the reaction hfac* + N2H4* → Hhfac* + NH2NH* on Ir(100), Hhfac: hexafluoroacetylacetone (enol), hfac: hexafluoroacetylacetonate; harmonic transition-state theory on RPBE//rev-vdW-DF2; log10 k_fwd (s⁻¹ per site, unit coverages) at 200 °C: 7.4; log10 k_fwd (s⁻¹ per site, unit coverages) at 300 °C: 8.2; log10 k_fwd (s⁻¹ per site, unit coverages) at 400 °C: 8.9; 300 °C reverse rate constant per site at unit coverages, log10(k/s⁻¹): 8.1
reaction MoCp(CO)2(NO)* → Mo(cyclo[CCHCHCHCH])(CO)2(NO)* + H* on Mo(321) precovered with 1.8 (Cp) per nm², in-plane cell area 1.67 nm²; harmonic transition-state theory on r2SCAN+rVV10//rev-vdW-DF2 (remark: the same calculation in rev-vdW-DF2 missed its lab check on clean surfaces' barriers; an adsorbed state may be short-lived; may be too fast, as any rise to the separated fragments isn't counted); log10 k_fwd (s⁻¹) at 200 °C: 3.7; log10 k_fwd (s⁻¹) at 300 °C: 5.3; log10 k_fwd (s⁻¹) at 400 °C: 6.5
ethyl-to-ethylidene step CpRu(CO)2Et* → CpRu(CO)2(CHCH3)* + H* on Ru(0001) with a precoverage of 5.0 C2H5 per square nanometre, in-plane cell area 1.59 nm²; harmonic transition-state theory on optB88-vdW//rev-vdW-DF2 (remark: the same calculation in rev-vdW-DF2 missed its lab check on clean surfaces' barriers; the layer rearranges into a higher form than its reference, and a lower one may exist; the search may have missed a lower arrangement of the layer; may be too fast, as any rise to the separated fragments isn't counted); log10 k_fwd (s⁻¹) at 200 °C: 7.2; log10 k_fwd (s⁻¹) at 300 °C: 8.3; log10 k_fwd (s⁻¹) at 400 °C: 9.1
the reaction Al(CH3CH(CH2)CH3)3* → Al(CH3CH(CH2)CH3)2* + CH3CH(CH2)CH3* on Al-terminated θ-CuAl2(001) precovered with 2.7 (Cp) per nm², 1.83 nm² cell; harmonic transition-state theory on r2SCAN+rVV10//rev-vdW-DF2 (remark: the same calculation in rev-vdW-DF2 missed its lab check on clean surfaces' barriers; the barrier may be too high, as the path starts above the reactants' lowest state; a lower path, on which other bonds change too, may exist; may be too fast, as any rise to the separated fragments isn't counted); log10 k_fwd (s⁻¹) at 200 °C: -5.2; log10 k_fwd (s⁻¹) at 300 °C: -2.1; log10 k_fwd (s⁻¹) at 400 °C: 0.1; log10 of the probability of reaction per impinging gas molecule at 300 °C, provided the layer does not block it: -10.3
dissociation of adsorbed CH3CH(CH3)NCHCH3 into adsorbed CH3CH(CH3)NCCH3 and H on the Co/Si-terminated CoSi2(110) surface; harmonic transition-state theory on rev-vdW-DF2 (remark: this method missed its lab check on barriers); log10 k_fwd (s⁻¹) at 200 °C: 9.6; log10 k_fwd (s⁻¹) at 300 °C: 10.3; log10 k_fwd (s⁻¹) at 400 °C: 10.7; 300 °C reverse rate constant per site at unit coverages, log10(k/s⁻¹): 8.6; log10 of the reaction probability per gas-surface collision at 300 °C: 0.0
reaction Ni(CH2CHCH2)(Cp)* → Ni(CH2CHCH)(Cp)* + H* on Al/Ni-terminated NiAl(110) precovered with 5.3 CH3 per nm², in-plane cell area 0.94 nm²; harmonic transition-state theory on optB88-vdW//rev-vdW-DF2 (remark: the same calculation in rev-vdW-DF2 missed its lab check on clean surfaces' barriers; may be too fast, as any rise to the separated fragments isn't counted); log10 k_fwd (s⁻¹) at 200 °C: 0.9; log10 k_fwd (s⁻¹) at 300 °C: 2.9; log10 k_fwd (s⁻¹) at 400 °C: 4.4; log10 of the probability of reaction per impinging gas molecule at 300 °C, provided the layer does not block it: -6.9
reaction Rh(MeCp)* + O* → Rh(cyclo[C(CH2)CHCHCHCH])* + OH* on Rh(100); harmonic transition-state theory on optB88-vdW//rev-vdW-DF2 (remark: the same calculation in rev-vdW-DF2 missed its lab check on barriers; a ligand is bound by another atom than usual; an adsorbate's ring lies on the surface, and has nearly left its metal; the barrier may be far too high, as the path may not begin at the reactant's lowest pose); log10 k_fwd (s⁻¹ per site, unit coverages) at 200 °C: 2.2; log10 k_fwd (s⁻¹ per site, unit coverages) at 300 °C: 3.9; log10 k_fwd (s⁻¹ per site, unit coverages) at 400 °C: 5.2
the reaction Ti(N(CH3)2)3(Cp)* + H* → Ti(N(CH3)2)3* + CpH* on Si/Ti-terminated C54-TiSi2(131) (axes a < b < c); harmonic transition-state theory on rev-vdW-DF2 (remark: this method missed its lab check on barriers; an adsorbate's ring lies on the surface, and has nearly left its metal; only an estimate, as no saddle converged); log10 k_fwd (s⁻¹ per site, unit coverages) at 200 °C: 8.2; log10 k_fwd (s⁻¹ per site, unit coverages) at 300 °C: 8.8; log10 k_fwd (s⁻¹ per site, unit coverages) at 400 °C: 9.3